Within r²SCAN+rVV10, an unsupported (001) nanosheet comprising 6 cationic layers of antipolar Pbca-HfO₂ (indexed on a 10.0 × 5.2 × 5.0 Å cell, with 2 H2O taken up on each face per 52 Å² cell) (remark: not checked against measurements; sensitive to the arrangement of H) is found to have a mean bond length of OH bound to 2 cations (at the face with the higher vacuum level) of 2.17 Å and a mean Bader charge of OH bound to 2 cations (at the face with the higher vacuum level) of -0.68 e.

Within r²SCAN+rVV10, a vacuum-separated Hf₀.₅Zr₀.₅O₂ (111) slab containing 5 cation planes and constructed from the non-centrosymmetric orthorhombic structure (space group Pca2_1) (polar axis c, Hf and Zr in alternate planes, with 3 H2O taken up on each face per 45 Å² cell) (remark: not checked against measurements) is found to have a mean bond length of OH bound to 2 cations (at the polarization's negative face) of 2.12 Å, a mean Bader charge of OH bound to 2 cations (at the polarization's negative face) of -0.68 e, a mean bond length of H2O bound to 1 cation (at the polarization's negative face) of 2.32 Å and a mean Bader charge of H2O bound to 1 cation (at the polarization's negative face) of 0.03 e.

Within r²SCAN+rVV10, a free-standing (111) film of 2 cation layers cut from polar orthorhombic (Pca21) ZrO2 (polar axis c, with 1 × (OH⁻ added on the positive face and H⁺ added on the negative face) per 46 Å² cell) (remark: not checked against measurements) is found to have a mean bond length of OH bound to 2 cations (at the polarization's positive face) of 2.30 Å and a mean Bader charge of OH bound to 2 cations (at the polarization's positive face) of -0.69 e.